Simulation summary

NiRhCuZn (F-43m) was studied in r2SCAN with spin–orbit coupling, where its magnetic polarization J (spin only) equals 0.14 T.